Simulation summary

When a two-dimensional crystal of hafnium zirconium titanium selenide HfZrTiSe6 (space group Cm) (2 layers) is calculated with PBE+D3(BJ), the work function is 5.3 eV.
When NiAs-type chromium(II) selenide(10-10) surface (6.5 Å film) is calculated with BLYP (remark: not the ground state), the work function is 4.2 eV.
We ran r²SCAN on a two-dimensional crystal of Ge2Si (space group I4/mmm) (3 layers) and found that its work function is 4.6 eV.
We ran GGA-PBE on InTa4Te4Se4(001) surface (space group F-43m) (11.2 Å film) and found that its work function is 4.6 eV.
When the (11-20) surface of platinum telluride PtTe (space group R-3m) (6.0 Å film) is calculated with DFT-LDA, the work function is 4.8 eV.
We ran DFT-LDA on ThCr2Si2-type Rh2BaAs2(101) surface (space group I4/mmm) (7.7 Å film) and found that its work function is 4.0 eV.
When the (100) surface of Ag-Cu-In compound AgCuIn4 (space group I422) (13.7 Å film) is calculated with PBE+D3(BJ), the work function is 3.9 eV.
We ran DFT-LDA on corundum-type titanium(III) oxide(0001) surface (9.3 Å film) and found that its work function is 3.4 eV. Experiment gives Ti2O3 (R-3c) a work function of 3.9 eV (single crystal, (10-12) face, UHV cleaved).
We ran r²SCAN on a (100)-cut slab of tungsten molybdenum silicide WMoSi4 (about 8 Å thick ({001} on the underlying tetragonal axes), with As for the outermost Si) and found that its work function is 4.9 eV.
When a (110) film of RuNiAl2 (about 10 Å thick, with Si for the outermost Al) is calculated with GGA-PBE, the work function is 5.0 eV.
When the (0001) surface of TiOF (space group R-3m) (5.8 Å film) is calculated with GGA-PBEsol, the work function is 4.0 eV.
When the (010) surface of AuCu3Sn4 (space group C2/m) (10.7 Å film) is calculated with DFT-LDA, the work function is 4.4 eV.
We ran GGA-PBE on gamma-Ni3Mo(100) surface (8.5 Å film) and found that its work function is 5.0 eV.
When a (100)-cut slab of magnesium iron fluoride MgFeF4 (about 10 Å thick ({110} on the underlying tetragonal axes), with Cl for the outermost F) is calculated with r²SCAN, the work function is 5.9 eV.
When the (11-20) surface of zirconium niobium nitride ZrNbN2 (space group P-6m2) (9.1 Å film) is calculated with AM05, the work function is 3.2 eV.
We ran DFT-LDA on a two-dimensional crystal of MoSnS2Se2 (space group Cm) (2 layers) and found that its work function is 5.7 eV.
We ran GGA-PBE on the (11-20) surface of titanium monosulfide (TiS) (space group P-6m2) (11.4 Å film) and found that its work function is 3.6 eV.
We ran r²SCAN on TiP-type zirconium monoarsenide(11-20) surface (7.6 Å film) and found that its work function is 4.0 eV.
When delta-titanium hydride(110) surface (7.7 Å film) is calculated with r²SCAN, the work function is 3.1 eV.
We ran DFT-LDA on the (010) surface of zirconium monogermanide (ZrGe) (space group Pnma) (7.9 Å film) and found that its work function is 3.8 eV.
We ran GGA-PBE on a (001)-cut slab of tantalum carbide (TaC) (about 9 Å thick, with Nb for the outermost Ta) and found that its work function is 3.3 eV.
We ran PBE+D3(BJ) on a sheet of WPI (space group P63mc) (3 layers) (remark: doubtful) and found that its work function is 3.1 eV.
When the (001) surface of tungsten niobium silicide WNbSi4 (space group I41/amd) (8.0 Å film) is calculated with r²SCAN, the work function is 4.4 eV.
We ran r2SCAN+rVV10 on the (001) surface of tungsten molybdenum silicide W3Mo2Si10 (space group Fmmm) (11.3 Å film) and found that its work function is 4.2 eV.